Calculated properties

According to r2SCAN+rVV10, Li₃TaSe₄ in I4̄2m, no. 121 has a net spin moment of 0.00 Bohr magnetons per atom.